Calculated properties

At the HISS level, Zr$_2$CrN$_3$ (Immm, orthorhombic) shows a density of states within about 0.2 eV of the Fermi level of 0.202 states/eV per atom, a spin polarisation near the Fermi level of 3.32 % and a largest spin moment on one atom of 3.002 μB.
At the r2SCAN level, HfTiSi (10-10) (P-62m, hexagonal) (12.0 Å thin film) shows a work function of 3.8 eV.
According to r2SCAN, TiNi$_6$Ge$_6$ (10-11) (P6/mmm, hexagonal) (11.3 Å thin film) has a magnetic moment of 0.0 μB per atom.
At the HSE12s level, the (100) surface of La3NiCu3 (C2/m) (10.0 Å film) (remark: doubtful: it includes the strain energy of another functional's geometry) shows a surface energy of 1.0 J/m².